Simulation summary

Calculations on Cl_i in tantalum nitride (Ta2N) in P-31m (another low site, Cl next to 6 Ta and 8 N, 2.16 Å from the nearest ideal Ta site) with RPBE on rescaled r²SCAN geometries (remark: not checked against measurements; the lowest interstitial has a host atom off its site, which may take a high barrier to reach) yield an E − E_ref (no ZPE, ref. = most stable site in r2SCAN, with Cl adjacent to 6 Ta + 1 N and host N moved off-lattice) of 0.17 eV. With DFT-LDA, we obtain for HfO2 (polar orthorhombic Pca2₁) doped with In on 6.25% of the cation sublattice and charge-balanced by vacancies on 1.56% of O sites ((111) film at -2% biaxial strain, one quasi-random Hf30In2O63 cell) (remark: not checked against measurements) a tr(ε^S)/3 (static, relative) of 20.1, a static relative permittivity εr along the film normal at constant strain of 21.3, an average ion-clamped dielectric constant ε∞ of 5.13, a clamped static relative permittivity along a (long axis) of 17.8, a low-frequency dielectric constant along [010], clamped cell of 21.4 and a static dielectric constant along the polar c axis at fixed strain of 21.1. With rev-vdW-DF2, we obtain for dissociation of adsorbed SiH3OC(CH3)(CHC(CH3)(O)) into acac* and SiH3* on Mo(321) (acac: acetylacetonate) (remark: this method missed its lab check; a lower, chelated state may have been missed; it probably has a faster way to split) a transition-state energy relative to the adsorbed reactant of 0.14 eV. With r²SCAN+rVV10, we obtain for the removal of one surface atom as AlF3(g) on initially bare amorphous Al2O3 slab with 2.7 O/nm² removed and 2 F added in place of each (1.11 nm² cell) (remark: not checked against measurements; a rebuilt layer, which a real surface needn't reach; an upper bound; one patch of a glass that a learned potential made; the slab may be too thin) an energy cost of removal at the easiest site found, with any ligands abstracted from the surface of 5.24 eV. Calculations on the reaction HfCp(NMe2)3 → Hf(C5H5)(NMe2)2* + NMe2* (HfCp(NMe2)3 = (cyclopentadienyl)tris(dimethylamido)hafnium) at a full inhibitor layer of diethyl sulfide (bound by Et2S → C4H9S* + ½ H2; 2.7 per nm²), less one molecule per cell, on bare Cu(111) slab (1.48 nm² cell) with optB88-vdW//r²SCAN+rVV10 (remark: not checked against measurements; the inhibitors move aside, over an unknown barrier) yield a reaction energy to the adsorbed products, relative to the separated reactants of 0.33 eV. Calculations on a Ga atom (bonded to 4 O; 2.42 Å from the defect) at interstitial H (charge +1; as a hydroxyl; nearest metals Ga at 2.4 Å, Ga at 2.5 Å, Ga at 2.5 Å, Ga at 2.6 Å and Zn at 2.8 Å) in low-density a-InGaZnO4 model with ρ = 5.24 g·cm⁻³ with LAK on r²SCAN geometries (remark: such values missed their lab check; a learned potential made the glass) yield a C_Q (e²qQ/h) of ⁷¹Ga of -9.9 MHz. Calculations on an O atom (bonded to 1 In and 3 Zn at 1.93 to 2.20 Å) in amorphous ternary oxide containing indium and zinc in a mole ratio of 1 to 3 (defect-free, quenched sample 4) with r²SCAN with semicore states (remark: such values missed their lab check; a learned potential made the glass) yield a ¹⁷O quadrupolar coupling constant C_Q of 2.32 MHz. Calculations on a C atom (bonded to 1 H at 1.09 Å and 3 C at 1.63 to 1.65 Å; 1.5 Å from the defect's centre; 0.9 Å into the 4H-SiC from the interface at the Si face (0001) of 4H-SiC) at a regular C-C bond with added H (charge +1; 0.2 Å into the 4H-SiC from the interface at the Si face (0001) of 4H-SiC) in a stack of 4H-SiC/SiO2 heterostructure formed on the polar faces (model no. 4) with hybrid DFT (HSE06) (remark: one small model of the interface; the passivant doesn't stay bonded at the defect) yield a carbon partial atomic charge (IAO scheme, ground state) of -0.09 e. Calculations on thermal ALD of RuAl on Al-terminated RuAl(100) from Ru(dmbd)(CO)3, then Al(CH3)3 (doses: 10 Pa for 2 s then 100 Pa for 10 s, with 5 s purges, dmbd: 2,3-dimethylbutadiene) with a mean-field microkinetic model on r²SCAN+rVV10//rev-vdW-DF2 (worse than guessing on published processes) (remark: this model missed its lab check; growth from the precursor alone may be false; the model has no sink for the precursor's carbon, so any that stays limits growth; no growth of RuAl, with solid C favoured; that may be false, as this functional puts deposition too far uphill) yield a net growth per cycle of aluminum at a deposition temperature of 100 °C of 0.00 atoms/nm², a net growth per cycle of ruthenium at a deposition temperature of 100 °C of 0.00 atoms/nm², a net growth per cycle of aluminum at a deposition temperature of 200 °C of 0.00 atoms/nm² and a net growth per cycle of ruthenium at a deposition temperature of 200 °C of 0.00 atoms/nm². Calculations on interstitial Os in diamond cubic Si in Fd-3m (in its lowest form at each charge) with DD-r²SCAN yield a triply degenerate eigenvalue of the elastic dipole tensor (q = 0, > 0 for dilatation of the crystal) of 0.7 eV. Calculations on the aqueous half-reaction [Fe(OH)3(H2O)3] + H⁺ + e⁻ ⇌ [Fe(OH)2(H2O)4] with r²SCAN-D4/SMD//B3LYP-D4 with 12 explicit outer waters (remark: the method's mean absolute error on like measurements is 0.30 V) yield a standard redox potential (vs. SHE) of 0.03 V. Calculations on the band of the scissor of NH2 bonded to Si (5 modes per cell) at the reacting site before the step N-H* + Hf(NMe2)4 → N-Hf(NMe2)3* + HNMe2 on NH2/NH-terminated β-Si3N4(0001) (6.0 NH2 nm⁻², 6.0 NH nm⁻²) (1.5 nm² cell) with r²SCAN+rVV10 (remark: such values missed their lab check in r2SCAN+rVV10) yield a mean harmonic wavenumber weighted by IR intensity of 1531 cm-1 and a vibrational wavenumber in the harmonic approximation with hydrogen exchanged for deuterium of 1147 cm-1. With r²SCAN with HSE06 band edges + a polaron self-interaction correction, we obtain for Sr_Ga in monoclinic Ga2O3 (on the 4i site with 6 O neighbours at a mean 2.00 Å) (remark: this method missed its lab check on levels) a ZPL energy for electron capture by the 0 charge state of 2.85 eV, a reorganisation energy λ for electron capture by a centre of charge 0 of 1.12 eV, a mean phonon energy of the q → q − 1 electron-capture transition with q = 0 of 58 meV, a lower bound on the HR factor for electron capture at charge 0 of 19.3, a classical ΔEb for nonradiative electron capture at charge 0 of 0.66 eV and a spectral width of the emission at T = 300 K (e⁻ capture, initial q = 0) of 0.67 eV. With rev-vdW-DF2, we obtain for a vacancy of N in free-standing monolayer h-BN (remark: not checked against measurements) a zero-charge defect formation energy, N2 gas reservoir of 7.68 eV, a defect formation energy in the neutral charge state, B-rich limit of 5.13 eV and a defect formation energy in the neutral charge state, N-rich limit of 7.68 eV. Calculations on a missing Si atom close to the SiO2/Si(110) heterointerface (6.7 Å into the Si from interface 1, at a site bonded to 4 Si) with hybrid DFT (HSE06) (remark: one site in one model; one charge is only metastable; a nearby site is lower; a lower state of another sort isn't counted; this method missed its lab check) yield a vertical charge transition level above the Si VBM (charge +2 → +1) of -0.05 eV, a Franck-Condon relaxation energy in charge state +1 after the vertical transition from +2 of 0.20 eV, a vertical charge transition level above the Si VBM (charge +1 → +2) of -0.40 eV, a Franck-Condon relaxation energy in charge state +2 after the vertical transition from +1 of 0.15 eV and an offset ΔQ of the potential energy minima in the configuration coordinate diagram, +2/+1 of 3.9 amu^½ Å. With hybrid DFT (HSE06), we obtain for H_i in a-In-Zn-O (In:Zn = 1:2) (mean over 6 sites with 2 In + 1 Zn around the hydroxyl's O) (remark: a learned potential made the glass; not checked against measurements) a lowest one-hop O–O proton transfer barrier, q = +1 of 0.85 eV.